DFT-HSE06 gives the (11-21) surface plane of La3Ba2Si3O12F (space group P6_3/m) (F (out of LaOF) termination above a half-occupied layer of Ba2La4, O, O, 2 O, O, LaO (out of LaOF) and SiO2, from the bulk band edges) an electron affinity of -0.62 eV. DFT-r2SCAN predicts that the (10-1) surface plane of ordered Ga0.75Al0.25N (space group Cm) (GaAlN2 termination above Ga2N2, from the bulk band edges) has an ionization energy of 6.00 eV.